Relaxed structures from a DFT study of Be on Al's site at the Al core of the 90° Shockley partial in AlAs (F-43m)

They can include metastable forms and reference structures, such as a clean host or a free molecule. Learned potentials proposed many of the starting structures, and made any amorphous part.

The defect in the dipole's cell (Al287As288Be, charge +3), relaxed in r2SCAN:
576
Lattice="19.6482 -19.728 0.0167 22.0094 19.728 -0.0284 0 0 16.0645" pbc="T T T"
As 10.989 -10.276 0.02
As 17.978 -10.272 0.007
Al 20.3 -9.452 0.004
As 20.34 -6.989 0.006
As 27.229 -6.992 0.003
Al 22.66 -6.161 0.002
Al 29.539 -6.207 0.024
Al 8.638 -6.121 0.01
As 22.789 -3.697 0
As 29.605 -3.742 0.017
As 8.583 -3.635 0.006
Al 3.843 -2.87 0.005
Al 18.212 -2.882 -0.002
As 3.543 -0.41 0.019
Al 8.154 0.5 0.022
Al 14.428 0.649 0.015
As 35.48 2.83 0.004
As 21.179 2.875 -0.007
Al 23.519 3.717 -0.008
Al 16.671 3.754 0
As 30.649 6.111 0.036
As 16.731 6.189 0.007
As 23.631 6.175 -0.003
Al 12.165 7.014 -0.01
Al 19.044 6.997 0
Al 25.966 6.991 0.002
Al 32.988 6.96 0.001
As 12.161 9.442 -0.002
As 19.063 9.448 0.005
As 26.006 9.459 -0.003
Al 14.465 10.231 0.031
Al 21.369 10.282 -0.005
Al 28.335 10.282 0.008
As 21.333 12.744 -0.011
As 28.323 12.761 -0.01
Al 16.728 13.487 -0.004
Al 23.642 13.569 -0.016
Al 30.634 3.629 0.097
As 14.435 12.672 0.075
Al 31.924 -3.016 0.23
As 32.48 -0.609 0.742
As 34.784 -0.617 1.743
As 12.252 -3.62 1.908
As 28.844 -0.472 1.941
Al 24.357 0.429 1.933
Al 39.346 0.434 1.948
Al 11.054 0.666 1.917
As 22.032 19.308 1.945
As 16.991 -16.843 2.003
Al 19.302 -16.014 2.004
As 19.179 -13.558 2.009
As 26.067 -13.507 1.991
Al 14.478 -12.768 2.017
Al 21.486 -12.734 2.007
As 14.475 -10.283 2.014
As 21.453 -10.276 2.008
As 28.337 -10.252 2.003
Al 16.811 -9.456 2.016
Al 30.654 -9.506 2.016
Al 9.825 -9.423 2.03
Al 23.757 -9.445 2.008
As 30.645 -7.078 2.017
As 16.854 -6.981 2.022
As 23.788 -6.99 2.008
As 9.838 -6.924 2.021
Al 19.194 -6.167 2.014
Al 26.096 -6.177 2.007
Al 12.189 -6.113 1.971
As 5.064 -3.662 2.02
As 19.325 -3.7 2.018
As 26.193 -3.717 2.001
Al 35.155 -3.047 2.014
Al 14.668 -2.882 1.983
Al 21.669 -2.864 2.003
Al 28.501 -2.929 2.016
Al 7.39 -2.796 2.04
As 15.095 -0.424 2.045
As 21.995 -0.412 1.984
Al 4.71 0.443 2.018
Al 17.472 0.425 2.011
As 4.243 2.875 1.99
As 17.735 2.873 2.008
As 24.682 2.877 1.989
As 10.921 3.048 2.003
Al 34.2 3.581 2.016
Al 20.062 3.709 2.003
Al 27.055 3.679 1.999
Al 6.486 3.785 1.978
As 27.135 6.148 2.006
As 34.15 6.077 1.999
As 13.286 6.222 2.014
As 20.169 6.164 2.008
Al 8.703 7.047 1.974
Al 15.603 6.992 2.024
Al 22.485 7.002 2.006
Al 29.483 6.952 2.046
As 15.611 9.431 2.034
As 29.512 9.44 2.017
As 22.524 9.464 2.004
Al 17.912 10.255 2.015
Al 24.843 10.29 2.003
As 17.874 12.707 2.013
As 24.823 12.759 1.995
Al 20.165 13.549 1.997
Al 27.145 13.592 2
As 20.052 16.009 1.979
Al 22.34 16.85 1.972
Al 32.938 -6.3 2.125
As 7.141 -0.323 2.101
Al 13.243 3.796 2.051
As 31.765 2.781 2.151
As 32.894 -3.866 2.266
Al 31.078 0.412 2.475
As 11.81 -0.462 3.896
As 38.134 -0.423 3.898
Al 27.691 0.416 3.896
Al 35.749 0.417 3.876
As 20.45 -16.853 4.011
Al 22.741 -16.016 4.016
As 15.68 -13.566 4.019
As 22.631 -13.564 4.016
Al 18.006 -12.741 4.016
Al 24.919 -12.725 4.016
As 10.991 -10.287 4.031
As 17.98 -10.278 4.019
As 24.884 -10.28 4.016
Al 20.302 -9.456 4.017
Al 27.182 -9.474 4.013
Al 13.316 -9.422 4.019
As 20.341 -6.994 4.018
As 27.184 -7.041 4.016
As 13.338 -6.928 4.01
Al 29.501 -6.33 4.024
Al 22.659 -6.164 4.015
Al 15.694 -6.134 4.026
Al 8.677 -6.05 4.033
As 29.492 -3.913 4.007
As 36.292 -3.77 4.043
As 15.789 -3.652 4.036
As 22.781 -3.703 4.011
As 8.698 -3.523 4.036
Al 3.804 -2.874 4.011
Al 11.159 -2.86 3.976
Al 18.178 -2.866 4.021
Al 25.101 -2.877 4.005
As 3.483 -0.418 3.963
As 25.383 -0.421 3.976
Al 1.147 0.425 3.967
Al 20.873 0.424 4.009
As 28.206 2.838 4.03
As 14.333 2.89 4.018
As 21.186 2.872 4.008
As 35.46 2.858 4.002
As 7.552 3.03 4.009
Al 16.643 3.712 4.028
Al 23.526 3.709 3.999
Al 37.802 3.7 3.978
As 16.722 6.159 4.028
As 23.639 6.171 4.008
As 9.847 6.295 3.988
Al 32.989 6.948 4.014
Al 12.158 7.038 4.024
Al 19.031 6.982 4.018
Al 25.972 6.994 4.01
As 19.057 9.434 4.018
As 12.155 9.466 4.02
As 26.018 9.467 4.008
Al 21.361 10.272 4.012
Al 28.35 10.302 4.018
As 21.323 12.731 4.004
As 28.357 12.792 4.004
Al 16.729 13.502 4.029
Al 23.629 13.557 3.999
As 23.512 16.017 3.983
Al 18.89 16.851 3.977
As 18.497 -0.413 4.058
Al 14.078 0.453 4.102
Al 30.62 3.622 4.147
Al 9.815 3.879 4.05
As 30.645 6.104 4.078
Al 14.47 10.219 4.05
As 14.453 12.651 4.09
Al 31.703 -3.04 4.269
Al 8.058 0.643 4.257
As 31.185 -0.622 4.802
Al 10.337 0.642 5.497
As 28.871 -0.617 5.776
As 34.818 -0.48 5.918
Al 39.309 0.421 5.919
As 22.018 19.313 5.94
As 16.964 -16.854 6.016
Al 19.28 -16.024 6.019
As 19.167 -13.567 6.026
As 26.057 -13.508 6.04
Al 14.514 -12.727 6.031
Al 21.476 -12.741 6.026
As 14.49 -10.253 6.027
As 21.444 -10.284 6.027
As 28.333 -10.241 6.028
Al 23.749 -9.456 6.025
Al 30.649 -9.485 6.046
Al 9.826 -9.429 6.039
Al 16.824 -9.443 6.025
As 16.863 -6.975 6.022
As 23.774 -7.003 6.026
As 9.84 -6.933 6.035
Al 19.2 -6.163 6.024
Al 26.083 -6.209 6.029
Al 12.184 -6.094 6.039
As 26.156 -3.759 6.022
As 5.005 -3.715 6.014
As 19.327 -3.701 6.021
Al 28.466 -3.037 6.005
Al 21.669 -2.866 6.019
Al 35.133 -2.943 6.033
Al 7.309 -2.834 6.02
As 6.744 -0.425 6.034
As 21.987 -0.414 6.017
Al 4.471 0.421 6.024
Al 24.324 0.44 5.998
As 4.207 2.877 6.018
As 17.741 2.863 6.031
As 24.662 2.885 6.016
As 10.979 2.968 5.969
Al 20.061 3.699 6.02
Al 27.023 3.7 6.015
Al 34.28 3.692 6.046
Al 6.459 3.78 6.031
Al 13.262 3.766 6.028
As 13.292 6.203 6.015
As 20.168 6.157 6.023
As 27.125 6.162 6.025
As 34.199 6.156 6.021
Al 15.6 6.99 6.04
Al 22.484 6.989 6.017
Al 8.695 7.056 6.004
As 22.516 9.449 6.018
As 29.507 9.451 6.032
Al 17.914 10.245 6.028
Al 24.835 10.268 6.016
As 17.882 12.692 6.026
As 24.8 12.732 6.007
Al 20.164 13.553 6.01
Al 27.117 13.553 6.005
As 20.045 16.015 5.99
Al 22.332 16.853 5.986
As 30.644 -7.052 6.053
Al 32.948 -6.291 6.11
As 12.241 -3.599 6.06
Al 14.65 -2.809 6.071
Al 17.352 0.423 6.085
Al 29.47 6.971 6.062
As 15.612 9.43 6.055
As 32.914 -3.853 6.195
As 14.96 -0.355 6.215
As 31.946 2.833 6.17
Al 32.601 0.455 6.484
As 10.196 -0.4 7.756
As 25.543 -0.415 7.943
Al 27.933 0.422 7.909
Al 35.975 0.396 7.881
As 20.432 -16.856 8.033
Al 22.72 -16.014 8.034
As 15.682 -13.562 8.04
As 22.63 -13.557 8.038
Al 18.007 -12.737 8.038
Al 24.914 -12.693 8.037
As 17.979 -10.273 8.035
As 24.898 -10.248 8.038
Al 20.3 -9.452 8.035
Al 13.32 -9.432 8.041
Al 27.204 -9.441 8.04
As 20.34 -6.989 8.034
As 27.229 -6.991 8.041
As 13.358 -6.947 8.034
Al 8.608 -6.156 8.04
Al 15.712 -6.156 8.036
Al 22.659 -6.16 8.033
As 36.286 -3.793 8.022
As 8.52 -3.691 8.028
As 15.836 -3.692 8.035
As 22.788 -3.696 8.027
As 29.607 -3.742 8.049
Al 3.802 -2.888 8.026
Al 18.2 -2.875 8.036
Al 25.112 -2.861 8.022
Al 10.829 -2.794 7.963
As 3.418 -0.437 8.047
As 18.532 -0.427 8.045
As 38.286 -0.433 7.967
Al 1.084 0.417 8.019
Al 7.907 0.426 7.982
Al 20.868 0.424 8.021
As 35.48 2.828 8.037
As 7.628 2.887 7.99
As 21.183 2.872 8.031
As 28.237 2.86 8.001
As 14.397 3.002 8.034
Al 23.518 3.713 8.026
Al 37.804 3.704 8.013
Al 9.863 3.819 7.957
Al 16.683 3.762 8.038
As 9.849 6.246 7.992
As 16.75 6.199 8.043
As 23.629 6.169 8.03
Al 12.157 7.016 8.017
Al 19.051 7.005 8.034
Al 25.962 6.981 8.035
Al 32.989 6.959 8.032
As 12.156 9.445 8.025
As 25.997 9.445 8.029
As 19.066 9.453 8.038
Al 21.368 10.279 8.027
Al 28.325 10.261 8.04
As 21.322 12.738 8.021
As 28.298 12.73 8.02
Al 16.727 13.489 8.028
Al 23.628 13.555 8.014
As 23.507 16.015 8
Al 18.893 16.83 8.004
As 10.99 -10.278 8.051
Al 29.54 -6.208 8.056
Al 30.634 3.629 8.127
As 30.649 6.111 8.067
Al 14.462 10.233 8.062
As 14.435 12.675 8.107
Al 31.926 -3.016 8.262
Al 13.918 0.615 8.319
As 32.485 -0.608 8.774
Al 11.59 0.661 9.47
As 34.788 -0.617 9.777
As 12.229 -3.529 9.941
As 10.977 2.996 9.94
As 16.985 -16.846 10.042
Al 19.293 -16.014 10.045
As 19.175 -13.559 10.045
As 26.07 -13.529 10.029
Al 14.478 -12.769 10.049
Al 21.481 -12.732 10.044
As 14.476 -10.285 10.047
As 21.451 -10.275 10.043
As 28.338 -10.273 10.042
Al 16.813 -9.46 10.045
Al 30.65 -9.509 10.045
Al 23.755 -9.443 10.045
As 30.644 -7.08 10.05
As 16.859 -6.989 10.047
As 23.787 -6.987 10.042
As 9.844 -6.922 10.044
Al 19.196 -6.171 10.043
Al 26.096 -6.176 10.042
Al 12.18 -6.045 10.008
As 5.013 -3.704 10.045
As 19.331 -3.707 10.043
As 26.193 -3.716 10.032
Al 35.156 -3.048 10.048
Al 21.672 -2.864 10.033
Al 28.502 -2.93 10.047
Al 14.679 -2.834 10.024
As 28.843 -0.471 9.97
As 6.925 -0.432 10.042
As 22.018 -0.414 10.007
Al 4.552 0.426 10.032
Al 24.37 0.43 9.961
Al 39.338 0.431 10
As 4.232 2.874 10.02
As 17.749 2.866 10.046
As 24.687 2.878 10.024
Al 34.2 3.58 10.049
Al 20.062 3.705 10.043
Al 27.057 3.68 10.033
Al 6.489 3.759 9.964
Al 13.242 3.848 9.994
As 27.137 6.148 10.039
As 34.149 6.076 10.032
As 20.171 6.161 10.042
As 13.298 6.267 10.039
Al 8.713 7.02 10.007
Al 15.612 7.011 10.046
Al 22.484 6.996 10.039
As 29.514 9.44 10.049
As 22.517 9.456 10.037
Al 17.916 10.262 10.047
Al 24.835 10.275 10.036
As 17.874 12.713 10.047
As 24.803 12.739 10.027
Al 20.164 13.55 10.032
Al 27.122 13.558 10.028
As 20.047 16.008 10.016
Al 22.333 16.847 10.01
As 22.021 19.305 10.017
Al 9.829 -9.42 10.061
Al 7.34 -2.889 10.065
As 15.177 -0.426 10.134
Al 17.482 0.415 10.081
Al 29.485 6.952 10.079
As 15.617 9.446 10.065
Al 32.937 -6.301 10.157
As 31.764 2.781 10.184
As 32.894 -3.867 10.299
Al 31.077 0.412 10.505
As 38.13 -0.424 11.946
As 11.417 -0.245 11.912
Al 27.696 0.417 11.928
Al 35.746 0.416 11.914
Al 24.923 -12.733 12.046
As 24.886 -10.287 12.049
Al 27.186 -9.483 12.046
Al 13.313 -9.414 12.045
As 20.342 -6.996 12.049
As 27.184 -7.047 12.05
As 13.338 -6.916 12.027
Al 22.658 -6.162 12.047
As 29.49 -3.916 12.039
As 22.784 -3.702 12.042
As 8.707 -3.544 12.041
Al 18.193 -2.877 12.049
Al 25.103 -2.874 12.037
Al 11.139 -2.713 12.002
As 25.39 -0.419 12.008
Al 1.153 0.425 12.038
Al 20.932 0.423 12.045
Al 13.885 0.451 12.016
Al 7.683 0.64 12.033
As 14.29 2.889 11.998
As 21.197 2.875 12.045
As 35.458 2.857 12.037
As 7.628 3.024 12.013
Al 16.61 3.699 12.033
Al 23.533 3.712 12.036
Al 37.8 3.698 12.015
Al 9.94 3.787 11.986
As 9.861 6.222 12.015
As 23.642 6.173 12.042
Al 12.152 7.04 12.041
Al 19.025 6.978 12.046
Al 25.975 6.995 12.044
Al 32.989 6.95 12.047
As 19.055 9.432 12.05
As 26.019 9.467 12.042
Al 21.359 10.27 12.045
Al 28.35 10.3 12.049
As 21.322 12.73 12.039
As 28.355 12.789 12.033
Al 23.629 13.554 12.034
As 23.513 16.016 12.02
Al 18.889 16.85 12.015
As 20.459 -16.853 12.051
Al 22.749 -16.015 12.05
As 15.679 -13.569 12.052
As 22.633 -13.565 12.052
Al 18.004 -12.742 12.051
As 10.99 -10.284 12.064
As 17.98 -10.28 12.051
Al 20.3 -9.457 12.051
Al 29.5 -6.333 12.058
Al 15.702 -6.151 12.052
Al 8.679 -6.062 12.052
As 36.291 -3.771 12.079
As 15.809 -3.683 12.051
Al 3.808 -2.887 12.05
As 3.502 -0.424 12.064
As 18.592 -0.432 12.072
As 28.208 2.839 12.063
As 30.646 6.106 12.112
As 16.715 6.152 12.052
As 12.148 9.467 12.053
Al 14.467 10.218 12.08
As 14.451 12.649 12.124
Al 16.727 13.501 12.064
Al 30.621 3.624 12.18
Al 31.702 -3.041 12.301
As 31.183 -0.623 12.833
As 28.871 -0.618 13.809
Be 11.022 0.749 13.867
As 14.49 -10.255 14.05
As 12.246 -3.583 14.048
Al 28.465 -3.037 14.037
Al 7.375 -2.875 14.031
As 34.81 -0.482 13.952
As 15.023 -0.413 14.028
Al 17.436 0.423 14.04
Al 24.344 0.442 14.038
Al 39.314 0.423 13.962
As 4.255 2.877 14.041
As 10.965 2.919 14.013
As 17.72 2.87 14.048
Al 20.055 3.703 14.047
Al 27.028 3.703 14.049
Al 13.225 3.785 13.98
As 13.287 6.213 14.043
Al 8.72 7.031 14.023
Al 22.485 6.994 14.05
Al 24.841 10.279 14.049
As 24.816 12.746 14.04
Al 20.167 13.554 14.045
Al 27.137 13.568 14.038
As 20.052 16.017 14.025
Al 22.341 16.855 14.026
As 22.029 19.314 13.999
As 16.97 -16.852 14.051
Al 19.288 -16.023 14.056
As 19.168 -13.566 14.061
As 26.078 -13.522 14.061
Al 14.512 -12.728 14.06
Al 21.477 -12.741 14.06
As 21.444 -10.284 14.06
As 28.341 -10.262 14.055
Al 23.748 -9.455 14.054
Al 30.65 -9.489 14.081
Al 9.829 -9.423 14.072
Al 16.825 -9.45 14.058
As 30.643 -7.056 14.088
As 16.868 -6.984 14.054
As 23.773 -7.003 14.057
As 9.844 -6.923 14.064
Al 32.946 -6.293 14.143
Al 19.204 -6.17 14.057
Al 26.082 -6.208 14.058
Al 12.187 -6.086 14.051
As 26.155 -3.758 14.054
As 5.043 -3.689 14.051
As 19.338 -3.708 14.053
Al 14.664 -2.877 14.076
Al 21.679 -2.867 14.053
Al 35.13 -2.945 14.067
As 7.03 -0.404 14.097
As 22.016 -0.418 14.061
Al 4.619 0.435 14.066
As 24.669 2.888 14.051
Al 34.278 3.693 14.079
Al 6.508 3.768 14.066
As 20.165 6.16 14.054
As 27.128 6.166 14.059
As 34.197 6.157 14.054
Al 15.599 6.99 14.057
Al 29.472 6.976 14.096
As 15.611 9.428 14.086
As 22.521 9.455 14.051
As 29.509 9.458 14.065
Al 17.914 10.244 14.058
As 17.883 12.692 14.059
As 32.912 -3.855 14.228
As 31.944 2.833 14.203
Al 32.596 0.455 14.517
As 10.627 -0.319 15.823
Al 27.935 0.421 15.945
Al 35.968 0.397 15.911
As 13.362 -6.961 16.044
Al 10.926 -2.809 16.008
As 25.547 -0.416 15.986
As 38.276 -0.435 15.996
Al 1.16 0.424 16.043
Al 20.876 0.426 16.047
As 28.238 2.86 16.035
Al 37.805 3.707 16.043
Al 9.883 3.833 15.993
As 9.861 6.252 16.035
As 23.539 16.033 16.033
Al 18.893 16.83 16.036
As 20.46 -16.853 16.059
Al 22.751 -16.017 16.066
As 15.682 -13.559 16.071
As 22.641 -13.56 16.064
Al 18.006 -12.736 16.071
Al 24.922 -12.694 16.058
As 24.901 -10.249 16.061
Al 13.323 -9.442 16.064
Al 27.206 -9.441 16.061
Al 15.715 -6.17 16.064
As 36.285 -3.794 16.054
As 15.845 -3.7 16.061
Al 25.113 -2.862 16.056
As 18.53 -0.428 16.054
As 7.654 2.915 16.054
As 14.313 3.029 16.052
